When HfNbTi2O8 in #6 ([100], [010] shear strain component = +2.4%) is calculated with RPBE, the magnetization M is 0.06 μB per atom.